Relaxed structures from a DFT study of Al on Cd's site at the Te core of the 30° Shockley partial in CdTe (F-43m)

They can include metastable forms and reference structures, such as a clean host or a free molecule. Learned potentials proposed many of the starting structures, and made any amorphous part.

The defect in the dipole's cell (AlCd287Te288, charge +2, net moment 1 μB), relaxed in r2SCAN:
576
Lattice="24.8616 -22.7179 1.0841 23.4425 22.7179 -1.3517 0 0 18.5481" pbc="T T T"
Cd 33.17 11.832 -0.654
Cd 17.097 11.762 -0.558
Te 17.134 14.621 -0.553
Te 27.875 7.076 -0.457
Cd 22.486 7.995 -0.451
Cd 30.533 8.042 -0.527
Te 22.482 10.839 -0.489
Te 30.51 10.87 -0.545
Cd 25.159 11.795 -0.486
Te 25.189 14.637 -0.458
Cd 19.827 15.555 -0.471
Cd 27.863 15.604 -0.498
Cd 27.943 4.245 -0.363
Te 19.899 18.406 -0.385
Te 27.943 18.441 -0.414
Cd 22.594 19.37 -0.363
Te 30.868 -0.509 -0.137
Cd 25.504 0.462 -0.143
Cd 33.481 0.512 -0.138
Te 20.326 -4.26 0.122
Cd 23.002 -3.322 0.05
Cd 31.1 -3.347 0.102
Te 36.626 -4.208 0.2
Cd 36.606 -7.092 0.316
Te 17.761 -8.022 0.359
Cd 14.967 -3.307 0.374
Cd 12.398 -7.157 0.642
Cd 39.339 -3.388 0.609
Te 12.368 -4.343 0.745
Te 9.723 -8.064 0.754
Cd 7.184 -3.312 0.86
Te 39.6 -0.509 0.92
Te 47.611 -0.503 0.863
Cd 44.959 0.463 0.925
Te 7.311 -0.472 1.02
Cd 4.65 0.499 1.086
Te 4.903 3.328 1.322
Cd 7.61 4.266 1.342
Cd 39.956 4.368 1.329
Te 7.667 7.111 1.427
Te 39.933 7.172 1.413
Cd 10.382 7.988 1.522
Cd 37.236 0.752 1.569
Te 13.131 3.193 1.61
Te 37.253 3.508 1.64
Cd 34.534 8.111 1.634
Cd 13.076 11.796 1.63
Te 15.769 7.055 1.727
Te 34.532 10.926 1.655
Cd 15.783 4.206 1.8
Te 31.895 7.106 1.788
Cd 18.454 7.99 1.816
Te 18.453 10.84 1.769
Te 26.502 10.855 1.833
Cd 21.136 11.78 1.827
Cd 29.169 11.817 1.78
Te 21.17 14.627 1.848
Te 29.181 14.65 1.819
Te 21.246 3.293 1.929
Cd 31.929 4.284 1.869
Te 23.851 7.068 1.873
Cd 26.522 8.018 1.862
Cd 23.852 15.582 1.863
Te 23.926 18.425 1.947
Cd 26.611 19.399 1.913
Te 29.299 3.287 1.962
Cd 23.923 4.23 1.963
Cd 21.44 0.465 2.139
Te 18.765 -0.479 2.179
Te 26.858 -0.496 2.181
Te 34.867 -0.504 2.192
Cd 13.59 0.378 2.153
Cd 29.511 0.462 2.167
Cd 24.408 -18.449 2.445
Te 24.362 -4.258 2.376
Te 32.494 -4.261 2.436
Cd 18.995 -3.3 2.447
Cd 27.039 -3.33 2.366
Te 21.725 -19.425 2.522
Te 24.477 -15.613 2.534
Cd 27.16 -14.657 2.498
Te 27.181 -11.816 2.524
Cd 29.865 -10.88 2.531
Te 21.782 -8.029 2.55
Te 29.854 -8.032 2.49
Cd 24.459 -7.093 2.484
Cd 32.542 -7.121 2.538
Cd 35.188 -3.372 2.483
Cd 19.176 -14.619 2.63
Te 35.255 -11.866 2.603
Cd 21.827 -10.861 2.575
Te 37.955 -8.05 2.649
Te 16.35 -4.277 2.64
Te 19.146 -11.796 2.675
Cd 16.414 -7.101 2.692
Cd 40.655 -7.156 2.848
Cd 13.772 -10.881 2.862
Te 13.758 -8.062 2.937
Te 40.712 -4.289 2.926
Cd 43.429 -3.371 3.02
Cd 8.405 -7.101 3.087
Cd 11.101 -3.276 3.1
Te 8.444 -4.275 3.187
Te 43.608 -0.521 3.233
Cd 40.995 0.507 3.244
Te 3.307 -0.476 3.395
Te 11.178 -0.476 3.393
Cd 8.576 0.562 3.351
Cd 0.647 0.475 3.454
Te 41.192 3.312 3.63
Te 8.95 3.363 3.673
Cd 38.591 8.098 3.746
Cd 11.706 4.219 3.84
Te 11.706 7.071 3.873
Te 35.903 7.202 3.942
Cd 35.856 4.405 3.973
Cd 14.404 7.982 4.04
Te 14.416 10.846 3.966
Cd 33.177 11.851 3.982
Te 17.219 3.295 4.138
Te 19.822 7.08 4.149
Cd 30.538 8.047 4.11
Te 30.518 10.876 4.092
Cd 17.104 11.774 4.085
Te 17.139 14.632 4.087
Cd 27.853 15.607 4.143
Te 33.281 3.315 4.194
Cd 19.893 4.243 4.243
Te 27.881 7.079 4.181
Cd 22.503 8.011 4.19
Te 22.485 10.852 4.15
Cd 25.161 11.802 4.153
Te 25.18 14.641 4.181
Cd 19.832 15.561 4.169
Te 27.91 18.444 4.234
Te 25.291 3.292 4.292
Cd 27.949 4.247 4.274
Te 19.903 18.411 4.253
Cd 22.6 19.372 4.275
Te 22.824 -0.482 4.463
Te 30.866 -0.51 4.5
Cd 25.487 0.463 4.476
Cd 33.481 0.509 4.5
Te 14.939 -0.503 4.554
Cd 17.561 0.5 4.575
Cd 28.414 -18.441 4.723
Te 28.408 -4.263 4.698
Cd 23.01 -3.31 4.691
Cd 31.091 -3.349 4.738
Te 25.726 -19.409 4.755
Cd 20.434 -18.435 4.846
Te 28.497 -15.601 4.809
Cd 31.188 -14.659 4.828
Te 31.219 -11.811 4.849
Cd 25.837 -10.874 4.841
Te 25.806 -8.034 4.805
Cd 28.487 -7.106 4.801
Te 20.342 -4.251 4.765
Te 36.629 -4.206 4.836
Te 20.473 -15.605 4.94
Cd 23.155 -14.651 4.856
Te 23.156 -11.815 4.89
Cd 33.915 -10.897 4.912
Te 33.922 -8.033 4.864
Cd 20.432 -7.082 4.867
Cd 17.805 -10.866 5.005
Te 17.768 -8.041 4.998
Cd 36.608 -7.09 4.952
Cd 15.047 -3.292 5.015
Te 15.129 -11.804 5.163
Cd 39.342 -3.386 5.246
Cd 12.415 -7.109 5.267
Te 9.741 -8.045 5.39
Te 12.416 -4.292 5.376
Cd 7.138 -3.288 5.515
Te 47.612 -0.5 5.501
Te 39.605 -0.508 5.559
Cd 44.959 0.464 5.56
Te 7.251 -0.45 5.652
Cd 4.604 0.505 5.739
Cd 12.564 0.382 5.85
Te 4.873 3.335 5.962
Cd 7.574 4.286 5.981
Cd 39.959 4.363 5.966
Te 39.936 7.167 6.049
Te 7.654 7.129 6.073
Cd 37.239 0.75 6.208
Te 13.025 3.223 6.164
Cd 10.359 8.026 6.183
Te 37.255 3.506 6.278
Cd 34.534 8.112 6.27
Te 34.533 10.926 6.289
Cd 13.076 11.809 6.274
Cd 15.748 4.111 6.42
Te 15.744 6.992 6.364
Te 31.895 7.106 6.426
Te 18.443 10.822 6.409
Cd 29.174 11.823 6.415
Cd 31.928 4.284 6.506
Te 23.863 7.078 6.513
Cd 18.42 7.964 6.457
Cd 26.532 8.026 6.5
Te 26.507 10.862 6.47
Cd 21.125 11.77 6.468
Te 21.164 14.619 6.489
Te 29.184 14.656 6.453
Cd 23.846 15.578 6.506
Te 21.274 3.298 6.57
Te 29.299 3.287 6.601
Cd 23.941 4.243 6.606
Te 23.918 18.422 6.593
Cd 26.6 19.397 6.569
Te 26.848 -0.494 6.806
Te 34.867 -0.504 6.829
Cd 21.526 0.471 6.797
Cd 29.503 0.46 6.8
Te 18.884 -0.478 6.883
Te 24.356 -4.255 7.022
Cd 27.033 -3.327 7.006
Cd 24.406 -18.447 7.078
Cd 27.162 -14.657 7.13
Te 29.854 -8.032 7.123
Cd 24.455 -7.091 7.12
Te 32.493 -4.261 7.068
Cd 35.187 -3.372 7.117
Cd 18.99 -3.306 7.083
Te 21.723 -19.423 7.153
Te 24.478 -15.611 7.165
Te 27.182 -11.815 7.156
Te 35.248 -11.835 7.249
Cd 21.826 -10.858 7.212
Cd 29.868 -10.88 7.165
Te 21.777 -8.025 7.186
Cd 32.542 -7.121 7.172
Cd 19.179 -14.619 7.27
Te 19.147 -11.796 7.32
Te 37.957 -8.039 7.289
Cd 16.43 -7.09 7.319
Te 16.359 -4.282 7.344
Cd 13.772 -10.879 7.489
Cd 40.657 -7.15 7.488
Te 13.77 -8.062 7.554
Te 40.715 -4.284 7.565
Cd 8.404 -7.087 7.711
Cd 43.433 -3.367 7.658
Cd 11.121 -3.282 7.713
Te 8.451 -4.262 7.816
Te 43.617 -0.518 7.875
Cd 41.001 0.506 7.884
Cd 8.546 0.519 7.986
Te 3.286 -0.478 8.054
Te 11.15 -0.486 8.084
Cd 0.63 0.477 8.102
Te 8.91 3.337 8.301
Te 41.194 3.312 8.269
Cd 11.65 4.2 8.442
Cd 38.594 8.093 8.379
Te 11.694 7.059 8.506
Cd 35.856 4.406 8.61
Te 35.903 7.204 8.579
Te 14.413 10.833 8.601
Cd 33.175 11.847 8.613
Cd 14.396 7.966 8.665
Cd 30.538 8.048 8.747
Te 30.517 10.877 8.728
Cd 17.099 11.768 8.722
Te 17.136 14.627 8.726
Te 17.203 3.245 8.762
Te 33.282 3.316 8.832
Te 19.813 7.06 8.78
Te 27.882 7.081 8.821
Cd 22.491 8.004 8.824
Te 22.484 10.846 8.788
Cd 25.16 11.8 8.79
Te 25.186 14.64 8.82
Cd 19.829 15.558 8.808
Cd 27.859 15.608 8.78
Te 14.924 -0.623 8.922
Te 25.297 3.29 8.936
Cd 19.868 4.217 8.863
Cd 27.951 4.25 8.914
Te 19.9 18.409 8.894
Te 27.932 18.444 8.876
Cd 22.595 19.373 8.919
Te 22.865 -0.49 9.13
Te 30.862 -0.51 9.134
Cd 25.52 0.463 9.126
Cd 33.477 0.509 9.135
Cd 17.459 0.425 9.207
Te 28.415 -4.264 9.33
Cd 22.995 -3.32 9.341
Te 25.714 -19.406 9.394
Cd 28.4 -18.435 9.366
Te 25.81 -8.037 9.438
Cd 28.491 -7.108 9.437
Te 20.322 -4.261 9.428
Cd 31.097 -3.349 9.373
Cd 20.438 -18.442 9.483
Te 28.489 -15.596 9.451
Cd 23.162 -14.657 9.492
Cd 31.178 -14.65 9.476
Te 23.161 -11.82 9.522
Te 31.215 -11.803 9.491
Cd 25.842 -10.877 9.477
Te 33.919 -8.023 9.505
Cd 20.439 -7.089 9.512
Te 36.627 -4.202 9.474
Te 20.48 -15.612 9.575
Cd 17.804 -10.859 9.648
Cd 33.909 -10.884 9.562
Te 17.765 -8.031 9.649
Cd 36.607 -7.086 9.592
Cd 15.053 -3.253 9.739
Te 15.131 -11.809 9.79
Cd 12.412 -7.137 9.873
Cd 39.341 -3.385 9.883
Te 9.736 -8.049 10.015
Te 12.434 -4.324 9.991
Cd 7.168 -3.296 10.161
Te 39.603 -0.507 10.194
Te 47.621 -0.5 10.159
Cd 44.967 0.463 10.207
Te 7.24 -0.457 10.315
Cd 12.819 0.426 10.385
Cd 4.594 0.506 10.387
Te 4.867 3.335 10.599
Cd 7.569 4.282 10.615
Cd 39.958 4.364 10.604
Te 7.652 7.123 10.713
Te 39.934 7.168 10.688
Cd 37.236 0.75 10.845
Te 13.036 3.261 10.768
Cd 10.359 8.013 10.822
Te 37.255 3.506 10.915
Cd 34.532 8.109 10.907
Te 34.527 10.925 10.925
Cd 13.074 11.801 10.907
Cd 15.757 4.127 11.024
Te 15.75 6.999 10.996
Te 18.445 10.819 11.045
Cd 31.93 4.285 11.145
Te 23.855 7.073 11.148
Te 31.894 7.107 11.064
Cd 18.429 7.963 11.089
Cd 26.525 8.026 11.137
Te 26.51 10.863 11.107
Cd 21.127 11.769 11.104
Cd 29.178 11.828 11.053
Te 21.168 14.619 11.126
Te 29.202 14.663 11.09
Cd 23.849 15.579 11.142
Te 21.256 3.286 11.2
Te 29.302 3.288 11.24
Cd 23.925 4.236 11.24
Te 23.925 18.422 11.23
Cd 26.607 19.399 11.2
Cd 21.523 0.465 11.434
Cd 29.514 0.463 11.443
Te 18.877 -0.503 11.5
Te 26.862 -0.494 11.461
Te 34.864 -0.504 11.465
Cd 27.051 -3.327 11.64
Cd 24.408 -18.449 11.724
Te 24.377 -4.263 11.652
Te 32.493 -4.262 11.708
Te 21.725 -19.424 11.796
Te 24.479 -15.612 11.808
Cd 27.163 -14.659 11.778
Te 27.182 -11.817 11.797
Cd 21.834 -10.873 11.847
Cd 29.868 -10.882 11.811
Te 21.793 -8.041 11.82
Te 29.854 -8.034 11.763
Cd 24.468 -7.098 11.758
Cd 32.542 -7.122 11.818
Cd 35.186 -3.372 11.755
Cd 19.012 -3.308 11.766
Cd 19.181 -14.632 11.902
Te 19.153 -11.81 11.95
Te 35.247 -11.845 11.889
Te 37.954 -8.046 11.925
Cd 16.429 -7.178 11.998
Cd 13.774 -10.917 12.122
Cd 40.654 -7.154 12.125
Te 16.327 -4.327 12.1
Te 13.763 -8.095 12.169
Te 40.711 -4.288 12.202
Cd 8.425 -7.081 12.342
Cd 43.427 -3.37 12.297
Cd 11.179 -3.264 12.297
Te 8.512 -4.252 12.462
Te 11.23 -0.454 12.547
Te 43.609 -0.521 12.511
Cd 40.995 0.507 12.52
Cd 8.595 0.528 12.603
Te 3.324 -0.478 12.726
Cd 0.661 0.475 12.756
Te 8.931 3.34 12.931
Te 41.192 3.312 12.907
Cd 38.592 8.093 13.021
Cd 11.675 4.189 13.082
Te 11.702 7.046 13.146
Cd 35.857 4.405 13.246
Te 35.902 7.203 13.215
Te 14.412 10.831 13.237
Cd 14.398 7.966 13.296
Cd 33.19 11.872 13.253
Te 17.163 3.178 13.385
Te 19.798 7.027 13.415
Cd 30.541 8.06 13.384
Te 22.479 10.832 13.423
Te 30.531 10.891 13.365
Cd 17.099 11.765 13.357
Cd 25.154 11.794 13.426
Te 17.135 14.623 13.362
Cd 19.828 15.555 13.444
Cd 27.864 15.606 13.414
Te 33.283 3.315 13.47
Cd 19.832 4.177 13.492
Cd 27.949 4.254 13.55
Te 27.885 7.086 13.456
Cd 22.475 7.986 13.459
Te 25.19 14.637 13.455
Te 19.899 18.406 13.529
Te 27.941 18.446 13.506
Te 25.293 3.293 13.569
Cd 22.595 19.369 13.553
Te 14.975 -0.877 13.742
Te 22.85 -0.487 13.779
Te 30.868 -0.509 13.777
Cd 17.496 0.368 13.82
Cd 25.51 0.466 13.767
Cd 33.482 0.51 13.775
Te 25.726 -19.408 14.037
Cd 28.415 -18.443 14.016
Te 28.417 -4.263 13.972
Cd 23.043 -3.313 13.97
Cd 31.099 -3.348 14.013
Cd 20.436 -18.442 14.123
Te 28.496 -15.603 14.096
Cd 23.157 -14.659 14.132
Cd 31.189 -14.666 14.127
Te 31.218 -11.817 14.134
Cd 25.841 -10.879 14.116
Te 25.813 -8.038 14.079
Te 33.919 -8.04 14.145
Cd 20.464 -7.114 14.148
Cd 28.492 -7.106 14.076
Te 20.379 -4.282 14.052
Te 36.625 -4.208 14.11
Te 20.475 -15.612 14.216
Te 23.16 -11.823 14.164
Cd 33.915 -10.906 14.211
Cd 36.604 -7.092 14.228
Cd 17.815 -10.907 14.286
Te 17.798 -8.078 14.295
Al 15.088 -3.393 14.297
Te 15.127 -11.808 14.438
Cd 12.469 -7.163 14.506
Cd 39.337 -3.387 14.52
Te 12.592 -4.298 14.574
Te 9.772 -8.016 14.652
Cd 7.17 -3.292 14.777
Te 39.601 -0.509 14.831
Te 47.609 -0.504 14.787
Cd 44.958 0.464 14.84
Cd 12.702 0.348 14.901
Te 7.377 -0.459 14.98
Cd 4.698 0.492 15.041
Te 4.905 3.326 15.242
Cd 39.957 4.365 15.242
Cd 7.613 4.255 15.27
Te 39.933 7.169 15.328
Te 13.062 3.165 15.375
Te 7.671 7.1 15.361
Cd 37.237 0.751 15.482
Cd 10.388 7.968 15.49
Cd 34.534 8.115 15.542
Cd 13.07 11.796 15.543
Te 37.254 3.507 15.553
Te 15.744 6.986 15.625
Te 34.532 10.931 15.562
Cd 15.762 4.117 15.656
Te 31.895 7.11 15.699
Cd 18.424 7.954 15.721
Te 18.443 10.811 15.679
Te 26.508 10.861 15.741
Cd 21.125 11.763 15.739
Cd 29.177 11.825 15.687
Te 29.201 14.661 15.723
Te 21.245 3.291 15.835
Cd 31.929 4.287 15.78
Te 23.852 7.071 15.782
Cd 26.523 8.024 15.771
Te 21.167 14.614 15.76
Cd 23.849 15.574 15.776
Cd 26.607 19.392 15.833
Te 29.3 3.289 15.875
Cd 23.92 4.235 15.873
Te 23.925 18.418 15.863
Te 26.858 -0.494 16.098
Te 34.868 -0.505 16.104
Cd 21.512 0.476 16.088
Cd 29.511 0.464 16.08
Te 18.851 -0.493 16.16
Te 24.379 -4.263 16.299
Te 32.494 -4.262 16.346
Cd 19.019 -3.308 16.334
Cd 27.053 -3.326 16.283
Te 21.725 -19.425 16.433
Cd 24.408 -18.45 16.361
Te 24.476 -15.614 16.445
Cd 27.159 -14.658 16.413
Te 27.18 -11.817 16.435
Cd 29.865 -10.881 16.444
Te 29.854 -8.033 16.4
Cd 24.471 -7.098 16.398
Cd 35.188 -3.373 16.393
Cd 19.181 -14.634 16.548
Te 35.254 -11.881 16.533
Cd 21.834 -10.872 16.489
Te 21.796 -8.04 16.471
Cd 32.542 -7.121 16.45
Te 16.32 -4.272 16.485
Te 19.156 -11.812 16.603
Te 37.952 -8.051 16.561
Cd 16.415 -7.14 16.579
Cd 13.774 -10.888 16.768
Te 13.754 -8.061 16.845
Cd 40.651 -7.156 16.76
Te 40.709 -4.29 16.838
Cd 43.425 -3.371 16.932
Cd 11.196 -3.32 16.943
Cd 8.428 -7.094 16.988
Te 8.514 -4.262 17.063
Te 43.606 -0.521 17.146
Te 11.443 -0.542 17.23
Cd 40.992 0.506 17.156
Te 3.314 -0.483 17.32
Cd 8.736 0.488 17.319
Cd 0.653 0.477 17.372
Te 41.192 3.311 17.544
Te 8.991 3.303 17.585
Cd 38.591 8.104 17.658
Cd 11.766 4.044 17.755
Te 11.732 6.943 17.795
Cd 35.856 4.411 17.883
Te 35.902 7.209 17.851
Cd 14.395 7.957 17.932
Te 14.411 10.823 17.87
Te 17.161 3.268 18.041
Te 33.283 3.317 18.105
Cd 19.855 4.202 18.141
Te 19.806 7.048 18.052
Te 25.286 3.288 18.202
Te 14.69 -0.581 18.334
Te 22.842 -0.491 18.413
Cd 17.38 0.457 18.392
Cd 28.421 -18.446 18.643
Te 28.419 -4.264 18.611
Te 25.73 -19.408 18.671
Te 28.493 -15.604 18.726
Cd 31.182 -14.659 18.748
Te 25.813 -8.037 18.72
Cd 28.493 -7.107 18.714
Cd 20.436 -18.444 18.761
Cd 23.158 -14.657 18.77
Te 23.161 -11.822 18.805
Te 31.217 -11.812 18.764
Cd 25.84 -10.877 18.754
Cd 33.913 -10.897 18.832
Te 33.919 -8.034 18.778
Cd 20.439 -7.092 18.781
Te 20.477 -15.615 18.857
Cd 17.801 -10.853 18.915
Te 15.127 -11.796 19.076
